crystal & space group & functional & calculated forbidden energy gap at a temperature of 300 K [eV] \\
\hline
La1 O4 Y1 & Cm, monoclinic & HSE06's gap, shifted by Allen-Heine-Cardona theory (PBEsol) and a learned potential's expansion (of a structure that only it relaxed) & 4.17 \\